Calculated properties

- In₂PSb (#11), (010) surface, slab thickness = 11.0 Å: BEEF-vdW (remark: doubtful: it includes the strain energy of another functional's geometry) specific surface energy 0.37 J/m²
- NpPd₂Si₂ (#139): DFT (r2SCAN) (remark: not the ground state) net magnetic moment μ 0.79 Bohr magnetons per atom
- thortveitite-type indium germanate (#12), Ru on the In site (Ru_In), on 1 of 6 sublattice sites: DFT (PBEsol) net magnetic moment of the simulation cell (spin only) 1.074 μ_B, maximum local spin moment 0.709 μ_B
- K2PdS2 (Cmc21), (010) surface, 17.2 Å film: HISS+SOC theoretical energy band gap 1.82 eV
- Mg₄SeSTe₂ (#82): hybrid DFT (HSE06) Voigt–Reuss–Hill shear modulus 16.19 GPa, E_VRH 43.37 GPa, enthalpy of mixing ΔH_mix from the I4̄2d end members Mg₂SeTe and Mg₂STe 1.052 meV per atom, isotropic Poisson ratio (VRH) 0.340, polycrystalline P-wave velocity 4.455 km s⁻¹, S-wave velocity of the polycrystalline material 2.195 km s⁻¹
- Ta₂RuN₃ (#189), (101̄0) surface, slab thickness = 17.7 Å: hybrid DFT (HSE06) theoretical energy band gap 0.00 eV
- Sr₅Pb₃F (#69), neutral missing Pb atom (V_Pb) (9-fold site), 36-atom cell, chemical potentials of the pure elements: DFT (PBEsol) formation energy E_f 1.04 eV
- Nb₅Ni (#65), (010) surface, slab thickness = 13.2 Å: hybrid DFT (HSE06) (remark: doubtful: it includes the strain energy of another functional's geometry) specific surface energy 2.60 J/m²
- Pd₈AuSn₆ (#148), (0001) surface, slab thickness = 10.9 Å: DFT (r2SCAN) vacuum work function 4.56 eV
- CuPd15Ag20 (Cm): DFT (r2SCAN) cell length a 16.94 angstrom, b lattice parameter 8.051 angstrom, cell parameter along the c axis 8.875 angstrom
- CaMnOS (#36): hybrid DFT (HSE06) (remark: not the ground state) ΔHf -2.11 eV/atom
- Li₃CeBi₂ (#12): DFT (r2SCAN) maximum local spin moment 1.014 μ_B
- Ba₂Zn₇Al (#115): r2SCAN+SOC ΔHf -0.21 eV/atom
- Mg₆Ir₂Rh (#164), (0001) surface, slab thickness = 8.4 Å: DFT (PBEsol) vacuum work function 3.26 eV
- Ti2TaRu4Al (P4/mmm): r2SCAN+rVV10 density of states within about 0.4 eV of the Fermi energy 0.166 states/eV per atom
- quaternary Heusler CrFeCoGe (F-43m), (110) surface, 6.0 Å film: DFT (PBEsol) (remark: doubtful) vacuum work function 4.74 eV